amorphous Ga-Zn oxide (Ga:Zn = 1:1), O atom (bonded to 2 Ga and 1 Zn at 1.86 to 1.97 Å), defect-free, quenched sample 6
functional: r²SCAN with semicore states
remark: such values missed their lab check; a learned potential made the glass
¹⁷O quadrupole coupling constant (C_Q): 5.24 MHz

amorphous Ga2O3, O atom (bonded to 3 Ga; 3.37 Å from the defect) at an O vacancy (charge 0; the missing O was bonded to 3 Ga; nearest metals Ga at 1.4 Å, Ga at 1.7 Å, Ga at 2.3 Å, Ga at 3.3 Å and Ga at 3.4 Å)
functional: r2SCAN
remark: such values missed their lab check; a learned potential made the glass; includes a lasting rearrangement of the glass
¹⁷O quadrupole coupling constant (C_Q): 5.63 MHz
quadrupolar asymmetry parameter η_Q: 0.14

amorphous multicomponent oxide with In, Ga and Zn cations in a mole ratio of 1:3:2, O atom (bonded to 1 In and 2 Ga; 2.89 Å from the defect) at an O vacancy with one H 3.8 Å away (charge -1; as H on metal; the missing O was bonded to 3 Ga; the metals nearest to the vacant site are Ga at 1.4 Å, In at 2.1 Å, Zn at 2.4 Å, Ga at 3.3 Å and Ga at 3.4 Å)
functional: LAK on r²SCAN geometries
remark: such values missed their lab check; a learned potential made the glass; metals trap two of the electrons, and in HSE06 such forms are almost never as stable as charge +1
¹⁷O quadrupole coupling constant (C_Q): -5.17 MHz

amorphous ternary oxide containing gallium and zinc in a mole ratio of 1 to 5, O atom (bonded to 1 Ga and 3 Zn; 3.87 Å from the defect) at an O vacancy with one H 2.6 Å away (charge -1; as H on metal; the missing O was bonded to 1 Ga and 2 Zn; the metals nearest to the vacant site are Zn at 1.4 Å, Zn at 1.5 Å, Zn at 1.8 Å, Ga at 2.5 Å and Zn at 2.9 Å)
functional: LAK on r²SCAN geometries
remark: such values missed their lab check; a learned potential made the glass; it may ionize in a larger cell; metals trap two of the electrons, and in HSE06 such forms are almost never as stable as charge +1
¹⁷O quadrupole coupling constant (C_Q): 2.92 MHz

amorphous ternary oxide containing gallium and zinc in a mole ratio of 2 to 1, O atom (bonded to 1 Ga and 3 Zn at 1.90 to 2.03 Å), pristine structure from quench run 6
functional: r²SCAN with semicore states
remark: such values missed their lab check; a learned potential made the glass
¹⁷O quadrupole coupling constant (C_Q): -3.23 MHz

amorphous multicomponent oxide with In, Ga and Zn cations in a mole ratio of 10:1:1, O atom (bonded to 3 In; 3.87 Å from the defect) at interstitial H (charge +1; as a hydroxyl; nearest metals In at 2.7 Å, In at 2.7 Å, In at 2.9 Å, Zn at 3.1 Å and In at 3.1 Å)
functional: LAK on r²SCAN geometries
remark: such values missed their lab check; a learned potential made the glass
¹⁷O quadrupole coupling constant (C_Q): 4.69 MHz

amorphous multicomponent oxide with In, Ga and Zn cations in a mole ratio of 2:1:3, O atom (bonded to 2 In and 2 Zn; 3.50 Å from the defect) at an O vacancy holding one H (charge -1; as H on metal; the missing O was bonded to 3 In; nearest metals In at 2.1 Å, In at 2.6 Å, In at 2.6 Å, Ga at 2.6 Å and Ga at 3.1 Å)
functional: r2SCAN
remark: such values missed their lab check; a learned potential made the glass; the structure isn't a minimum in HSE06; it may ionize in a larger cell; metals trap two of the electrons, and in HSE06 such forms are almost never as stable as charge +1
¹⁷O quadrupole coupling constant (C_Q): 1.67 MHz
quadrupolar asymmetry parameter η_Q: 0.56

amorphous ternary oxide containing indium and zinc in a mole ratio of 5 to 1, O atom (bonded to 3 In; 2.67 Å from the defect) at interstitial H (charge -1; as H on metal; nearest metals In at 1.7 Å, In at 1.8 Å, In at 2.7 Å, Zn at 3.4 Å and Zn at 3.6 Å)
functional: LAK on r²SCAN geometries
remark: such values missed their lab check; a learned potential made the glass; usually not the lowest form at this charge
¹⁷O quadrupole coupling constant (C_Q): 4.95 MHz

amorphous In-Ga-Zn oxide (In:Ga:Zn = 2:3:1), O atom (bonded to 2 In and 1 Ga; 3.78 Å from the defect) at interstitial H (charge +1; as a hydroxyl; nearest metals Ga at 2.4 Å, Ga at 2.5 Å, In at 2.7 Å, Ga at 2.9 Å and Ga at 3.0 Å)
functional: LAK on r²SCAN geometries
remark: such values missed their lab check; a learned potential made the glass
¹⁷O quadrupole coupling constant (C_Q): 5.78 MHz

amorphous In-Ga oxide (In:Ga = 1:5), O atom (bonded to 2 In and 1 Ga at 1.85 to 2.21 Å), defect-free, quenched sample 5
functional: r²SCAN with semicore states
remark: such values missed their lab check; a learned potential made the glass
¹⁷O quadrupole coupling constant (C_Q): 5.75 MHz

amorphous In-Ga oxide (In:Ga = 1:1), O atom (bonded to 1 In and 3 Ga at 1.84 to 2.23 Å), defect-free, quenched sample 8
functional: r²SCAN with semicore states
remark: such values missed their lab check; a learned potential made the glass
¹⁷O quadrupole coupling constant (C_Q): 1.62 MHz

amorphous In-Ga-Zn oxide (In:Ga:Zn = 1:1:4), O atom (bonded to 1 In, 1 Ga and 2 Zn; 3.47 Å from the defect) at an O vacancy (charge +2; the missing O was bonded to 1 Ga and 2 Zn; nearest metals Zn at 2.1 Å, Zn at 2.3 Å, Ga at 2.9 Å, Zn at 3.1 Å and Zn at 3.2 Å)
functional: HSE06 on r²SCAN geometries
remark: such values missed their lab check; a learned potential made the glass
¹⁷O quadrupole coupling constant (C_Q): -1.75 MHz